Simulation summary

1. V_O with 2 N substituting for 2 adjacent O, near the amorphous HfO2/amorphous In2O3 interface, within non-crystalline HfO2, 0.0 Å from interface no. 1: r²SCAN (remark: one site in one model; shallow levels aren't counted; involves a charge at which two N have bonded as N2 or its anion; the defect moves or rebonds away from this site; includes a wider rearrangement of the stack; its depth differs with its charge) stable charge with the Fermi level at the VBM of amorphous In2O3 6 e, stable charge with the Fermi level at the CBM of amorphous In2O3 5 e